Calculated properties

When PbFCl-type calcium fluoride bromide in P4/nmm is calculated with G₀W₀@r2SCAN (with r2SCAN's spin-orbit coupling added), the calculated Eg^dir (G0W0+SOC) is 8.01 eV and the calculated offset of the smallest direct gap above the band gap in G0W0 with SOC is 0.00 eV. When orthorhombic bismuth thioiodide in Pmmn is calculated with G₀W₀@r2SCAN (with r2SCAN's spin-orbit coupling added), the calculated Eg^dir (G0W0+SOC) is 1.74 eV and the calculated offset of the smallest direct gap above the band gap in G0W0 with SOC is 0.08 eV. When tetragonal thallium indium chloride (Tl₃InCl₄) in P4mm is calculated with G₀W₀@r2SCAN (with r2SCAN's spin-orbit coupling added), the calculated Eg^dir (G0W0+SOC) is 2.83 eV and the calculated offset of the smallest direct gap above the band gap in G0W0 with SOC is 0.24 eV. When monoclinic Rb₂MgSiSe₄ in C2 is calculated with G₀W₀@r2SCAN (with r2SCAN's spin-orbit coupling added), the calculated Eg^dir (G0W0+SOC) is 4.46 eV and the calculated offset of the smallest direct gap above the band gap in G0W0 with SOC is 0.04 eV. We ran G₀W₀@r2SCAN (with r2SCAN's spin-orbit coupling added) on monoclinic TlSbP₂Se₆ in P2₁ and found that its calculated Eg^dir (G0W0+SOC) is 2.31 eV and its calculated offset of the smallest direct gap above the band gap in G0W0 with SOC is 0.04 eV. We ran G₀W₀@r2SCAN (with r2SCAN's spin-orbit coupling added) on tetragonal cesium chloride (CsCl₃) in I4/mcm and found that its calculated Eg^dir (G0W0+SOC) is 5.30 eV and its calculated offset of the smallest direct gap above the band gap in G0W0 with SOC is 0.00 eV. When monoclinic magnesium gallium arsenide (Mg₃Ga₂As₄) in C2 is calculated with G₀W₀@r2SCAN (with r2SCAN's spin-orbit coupling added), the calculated Eg^dir (G0W0+SOC) is 1.77 eV and the calculated offset of the smallest direct gap above the band gap in G0W0 with SOC is 0.00 eV. When KCdBS3 in P1 is calculated with G₀W₀@r2SCAN (with r2SCAN's spin-orbit coupling added), the calculated Eg^dir (G0W0+SOC) is 3.93 eV and the calculated offset of the smallest direct gap above the band gap in G0W0 with SOC is 0.13 eV.